{"formula": "single Mo atom adsorbed on the H-passivated Si(100)-2×1 surface with one H per dimer atom", "case": "surface reaction allowed", "xc": "r2SCAN+rVV10", "remark": "this method missed its lab check; an atom lies within the surface; it reacts with the surface, and a lower structure may well be missing", "binding energy against the free atom (positive if bound) [eV]": 2.64}
{"formula": "nitrogen at the (21-31) twin interface in hexagonal close-packed ruthenium", "case": "interstitial site, solute coverage 3.21 atoms/nm²", "xc": "r2SCAN + Landauer transport", "remark": "this method missed its lab check on pure metals' clean boundaries; may not be converged", "specific resistance added to the clean boundary's [fΩ m²]": 0.171, "specific resistance [fΩ m²]": 0.938, "mean electron reflection probability [%]": 58.7, "Landauer conductance per area [×10¹⁵ S/m²]": 0.6256}
{"formula": "transition state in the aqueous cleavage of the Ge-H bond of GeH(GeH3)2-H (a cluster model of germanium) by water", "case": "3 further explicit waters, in pure water, direct path with no adduct; at this point: Ge-O forms, Ge-H breaks and 4 H transfers", "xc": "B3LYP-D4/C-PCM", "Ge-H distance (bond to the leaving group) [Å]": 1.798, "magnitude of the imaginary frequency [cm-1]": 278, "Ge-O distance (forming bond) [Å]": 2.099, "angle between the forming bond and the bond to the leaving group [degrees]": 172}
{"formula": "decomposition of surface-bound AlHI to surface-bound AlI and hydrogen adatom on Mo(110)", "xc": "RPBE//rev-vdW-DF2", "remark": "an adsorbate has partly split", "activation barrier from the adsorbed reactant [eV]": 0.01}
{"formula": "Ta2Si (tantalum silicide)", "sg": "I4/mcm", "case": "substitutional C on the Si site", "xc": "PBEsol + defect scattering theory", "remark": "not checked against measurements; spin-orbit coupling would change it", "residual resistivity in the dilute limit (averaged over directions) [μΩ cm per at.%]": 13.8}
{"formula": "bare NiSi(010), in the setting Pnma, whose b is the shortest axis", "case": "surface Si atom (bonded to 4 Ni and Si, and to Si of the adsorbate; 0.1 Å above the adsorbate-free surface's top heavy atom) beside intact adsorbed SiMeCl3, coverage 0.89 per nm²", "xc": "r2SCAN on r2SCAN+rVV10 geometries", "remark": "the thin slab distorts; the surface is metastable, as it has a lower form; at best metastable, as a reacted form is lower", "Bader charge of Si (ground state) [e]": 0.42, "Bader charge of Si (with the core hole, counting its charge) [e]": -0.65}
{"formula": "zinc-blende GeSi", "sg": "F-43m", "case": "substitutional Mn on the Si site, neutral defect with 3 unpaired electrons, host modeled as ordered", "xc": "PBEsol (partly with r2SCAN force constants) + T-matrix", "remark": "not checked against measurements; leaves out scattering by the defect's spin or reorientation; rough, as its electronic state depends on the k-points; the real, disordered material conducts heat much less well", "resonant phonon-scattering frequency [THz]": 1.4}
{"formula": "low-density a-InGaZnO4 (ρ = 5.53 g/cm³)", "case": "Ga atom (neighbours O at 1.84, 1.84 and 1.86 Å; H at 1.63 Å; nearest metal In at 3.04 Å; 1.63 Å from the defect) at an O vacancy holding two H (charge 0; as two H on metals; the missing O was bonded to 2 In, 1 Ga and 1 Zn; nearest metals Ga at 1.7 Å, Zn at 2.1 Å, In at 2.5 Å, In at 2.8 Å and Ga at 2.9 Å)", "xc": "r²SCAN", "remark": "such values missed their lab check; a learned potential made the glass", "quadrupole coupling C_Q of ⁷¹Ga [MHz]": -12.7, "field-gradient asymmetry η": 0.32}